Calculated properties

Compound  System  Functional  Remark  Result
W (110), bare  reaction MoO2(acac)2 → C10H13MoO6* + H* (by C-H scission; MoO2(acac)2 = bis(acetylacetonato)dioxomolybdenum) at a full inhibitor layer of butanethiol (bound by BuSH → C4H9S* + ½ H2; 6.1 per nm²), less one molecule per cell,, in-plane cell area 1.48 nm²  r2SCAN+rVV10  not checked against measurements; an unconfirmed saddle; the reference layer relaxed to a lower form  transition-state energy referenced to the reactants at infinite separation 0.69 eV; ETS − EIS, with the adsorbed state as initial state (IS) 1.62 eV; inhibitor-induced shift in transition-state energy (inhibited minus uninhibited surface, each at its best site) 7.00 eV
non-crystalline HfO2 with 6.7 surface OH groups per square nanometer  reaction Hf(NMe2)4 → HfC8H24N4(H)* (in which the surface's O-H bond parts, with what it took from the surface in brackets; Hf(NMe2)4 = tetrakis(dimethylamido)hafnium) at a full inhibitor layer of FC6H4NH2 (bound by FC6H4NH2 + OH* → C6H5NF* + H2O; 3.3 per nm²), less one molecule per cell,, surface cell area 1.19 nm², p = 10 Pa  transition-state theory on ωB97M-V//r2SCAN+rVV10  not checked against measurements; from a constrained structure, not a true saddle; one patch of a glass that a learned potential made; with estimated vibrations  log10 of the surface reaction rate constant relative to the adsorbed state, k in s⁻¹, T = 250 °C 10.3
dried a-SiO2 substrate with strained Si exposed at the surface and free OH at 1.4 groups/nm²  reaction [C6H5N]H* + Ru(EtCp)2 → [C6H5N]Ru(EtCp)* + EtCpH (Ru(EtCp)2 = bis(ethylcyclopentadienyl)ruthenium) at a full inhibitor layer of aniline (bound by aniline → C6H6N* + H*; 1.4 per nm²), surface cell area 1.45 nm², p = 10 Pa  transition-state theory on rev-vdW-DF2//r2SCAN+rVV10  not checked against measurements; one patch of a glass that a learned potential made; the slab has a lower form; with estimated vibrations  common logarithm of the net per-site reaction rate in s⁻¹ at 150 °C, competition from other reactions ignored -27.5; common logarithm of the net per-site reaction rate in s⁻¹ at 250 °C, competition from other reactions ignored -22.9; common logarithm of the net per-site reaction rate in s⁻¹ at 350 °C, competition from other reactions ignored -19.7
TiN(111) slab with F adatoms filling all the positions that would continue the N sublattice  (cyclopentadienyl)tris(dimethylamido)hafnium adsorbed, in-plane cell area 0.93 nm²  r2SCAN+rVV10  -  shortest adsorbate–surface H–F distance (H of the adsorbate, F of the surface) 2.42 angstrom; net Bader charge on the adsorbed molecule 0.05 e
Cu (110), bare  reaction [C6H6N]* + MoCl5 → Cl* + [C6H6N]MoCl4* at a full inhibitor layer of aniline (bound by aniline → C6H6N* + ½ H2; 3.7 per nm²), in-plane cell area 1.08 nm²  r2SCAN+rVV10  an unconfirmed saddle  reacting Mo-N distance at the transition state 2.78 angstrom; reacting Mo-Cl distance at the transition state 2.52 angstrom; reacting Cl-Cu distance at the transition state 3.16 angstrom; reacting N-Cu distance at the transition state 2.11 angstrom
Ru (0001), bare  reaction Ru(tmm)(CO)3 → Ru(tmm)(CO)2* + CO* (Ru(tmm)(CO)3 = tricarbonyl(trimethylenemethane)ruthenium) at a full inhibitor layer of phenylphosphonic acid (bound by PhPO3H2 → PC6H6O3* + ½ H2; 1.9 per nm²), surface cell area 1.57 nm², p = 10 Pa  transition-state theory on r2SCAN+rVV10  not checked against measurements; from a constrained structure, not a true saddle; the inhibitors move aside, over an unknown barrier; the top may be a constrained point on the way into the layer; with estimated vibrations  log₁₀ of the Arrhenius prefactor for the surface reaction starting from the adsorbed state, in s⁻¹, at 250 °C 12.8